{"compound": "Sc10Ga3As3", "space_group": "P-62m", "system": "Ti substituting for Sc (next to 3 As, 3 Ga and 2 Sc), 10% Ti", "method": "LAK", "remark": "doubtful: the average over energy may be far from the value at the Fermi level itself, and can even change the other way", "density of states within about 0.4 eV of the Fermi level [states/eV per atom]": 0.653}
{"compound": "Zr2Fe3Ge", "space_group": "P63/mmc, no. 194", "method": "WC", "density of states within about 0.4 eV of the Fermi level [states/eV per atom]": 0.684, "spin polarisation near the Fermi level [%]": -7.56, "largest spin moment on one atom [μB]": 1.695}
{"compound": "Fe2Pt3Al", "space_group": "Cmmm, no. 65", "method": "r2SCAN", "density of states within about 0.4 eV of the Fermi level [states/eV per atom]": 0.523, "spin polarisation near the Fermi level [%]": -54.25, "largest spin moment on one atom [μB]": 3.238}
{"compound": "TiAu2", "space_group": "I4/mmm, no. 139", "system": "substitutional Mo on the Au site, 1 in 18", "method": "vdW-DF2", "density of states within about 0.4 eV of the Fermi level [states/eV per atom]": 0.666, "spin polarisation near the Fermi level [%]": 9.44, "net spin moment of the cell [μB]": 1.614, "largest spin moment on one atom [μB]": 0.501}
{"compound": "CaYPd6", "space_group": "P-6m2", "system": "neutral Ca interstitial, 24-atom cell", "method": "SOGGA", "density of states within about 0.4 eV of the Fermi level [states/eV per atom]": 0.453}
{"compound": "CuIn5", "space_group": "I4/mcm", "method": "HSEsol", "density of states within about 0.4 eV of the Fermi level [states/eV per atom]": 0.334}
{"compound": "AgCu2GaS4", "space_group": "I-42m, no. 121", "system": "substitutional Si on the Ga site, 1 in 4", "method": "r2SCAN+SOC", "density of states within about 0.4 eV of the Fermi level [states/eV per atom]": 0.602}
{"compound": "C38-type manganese aluminum germanide", "system": "substitutional As on the Al site, 1 in 8", "method": "HSEsol", "density of states within about 0.4 eV of the Fermi level [states/eV per atom]": 0.337, "spin polarisation near the Fermi level [%]": -25.85, "net spin moment of the cell [μB]": 26.28, "largest spin moment on one atom [μB]": 3.575}
{"compound": "CaV3Sb4", "space_group": "Fmmm, no. 69", "system": "substitutional Nb on the vanadium site (site 1 of 2), 1 in 12", "method": "HSE06", "density of states within about 0.4 eV of the Fermi level [states/eV per atom]": 0.559}
{"compound": "FePtPdNi", "space_group": "Amm2, no. 38", "system": "neutral Pt-on-Ni antisite (site 1 of 2), 32-atom cell", "method": "BEEF-vdW", "density of states within about 0.4 eV of the Fermi level [states/eV per atom]": 0.949, "spin polarisation near the Fermi level [%]": -56.75, "net spin moment of the cell [μB]": 36.33, "largest spin moment on one atom [μB]": 3.130}
{"compound": "HfRh2Ga", "space_group": "P4/mmm, no. 123", "system": "neutral Hf vacancy, 32-atom cell", "method": "HSE12s", "density of states within about 0.4 eV of the Fermi level [states/eV per atom]": 0.251}
{"compound": "Cr3OsS4", "space_group": "P-1, no. 2", "method": "TASK", "density of states within about 0.4 eV of the Fermi level [states/eV per atom]": 0.464}
{"compound": "Ba2IrO4", "space_group": "I4/mmm, no. 139", "system": "substitutional Si on the O site (next to 1 Ir), 1 in 20", "method": "HISS", "density of states within about 0.4 eV of the Fermi level [states/eV per atom]": 0.163}
{"compound": "YScPt2", "space_group": "P4/mmm, no. 123", "method": "vdW-DF3-opt2", "density of states within about 0.4 eV of the Fermi level [states/eV per atom]": 0.605}
{"compound": "AgMnTiS4", "space_group": "Imma, no. 74", "method": "TM", "density of states within about 0.4 eV of the Fermi level [states/eV per atom]": 0.422, "largest spin moment on one atom [μB]": 3.240}
{"compound": "Co3CuAu5In6", "space_group": "Cm, no. 8", "system": "far pair", "method": "HSE06", "density of states within about 0.4 eV of the Fermi level [states/eV per atom]": 0.238, "spin polarisation near the Fermi level [%]": -20.55, "largest spin moment on one atom [μB]": 2.014}
{"compound": "HfIrIn", "space_group": "P-62m, no. 189", "system": "neutral Hf vacancy, 27-atom cell", "method": "HSE06", "density of states within about 0.4 eV of the Fermi level [states/eV per atom]": 0.415}
{"compound": "Fe3Co3Ni4", "space_group": "P3m1", "method": "HSEsol", "density of states within about 0.4 eV of the Fermi level [states/eV per atom]": 0.459, "spin polarisation near the Fermi level [%]": -56.19, "largest spin moment on one atom [μB]": 3.055}
{"compound": "LaPdCd", "space_group": "P31m, no. 157", "system": "substitutional Li on the Pd site (next to 3 Cd and 6 La), 1 in 9", "method": "r2SCAN+SOC", "density of states within about 0.4 eV of the Fermi level [states/eV per atom]": 0.709}
{"compound": "Ca2Mg3Y", "space_group": "P4/mmm, no. 123", "system": "substitutional Cd on the Mg site (14-fold site), 1 in 12", "method": "vdW-DF-cx", "density of states within about 0.4 eV of the Fermi level [states/eV per atom]": 0.908}
{"compound": "CoRu8", "space_group": "C2/m, no. 12", "method": "PBEsol", "density of states within about 0.4 eV of the Fermi level [states/eV per atom]": 1.106}
{"compound": "TiTaVNbO8", "space_group": "Pmm2, no. 25", "method": "optB88-vdW", "density of states within about 0.4 eV of the Fermi level [states/eV per atom]": 0.386, "spin polarisation near the Fermi level [%]": 27.70, "largest spin moment on one atom [μB]": 1.658}
{"compound": "La3Zn8In3", "space_group": "C2/m, no. 12", "system": "neutral La-on-In antisite (8-fold site), 28-atom cell", "method": "optPBE-vdW", "density of states within about 0.4 eV of the Fermi level [states/eV per atom]": 0.584}
{"compound": "Ta2Mn3Ge", "space_group": "R-3m", "system": "Nb substituting for Ta, 1 in 8", "method": "r2SCAN", "density of states within about 0.4 eV of the Fermi level [states/eV per atom]": 0.720, "spin polarisation near the Fermi level [%]": 5.18, "net spin moment of the cell [μB]": 18.81, "largest spin moment on one atom [μB]": 2.093}